According to r²SCAN, AcRuCoO6 (P312) (-1% biaxial strain in the (10-10) plane) has a net magnetic moment μ of 0.22 μB per atom.